[optB88-vdW] trigonal ordered Si0.5Ge0.375Sn0.125 in P3m1, trigonal: atomic volume = 23.5 A^3/atom